Simulation summary

According to r²SCAN+D4, AlGaB3N5 [#160] has a low-frequency dielectric constant of 9.7.

According to GGA-PBEsol, Zn2SnS4 [I-4] has a low-frequency dielectric constant of 10.0.

According to GGA-PBEsol, BaSiP2O8 [#12] has a low-frequency dielectric constant of 8.8.

At the r²SCAN level, YLa3S6 [#156] shows a low-frequency dielectric constant of 19.1.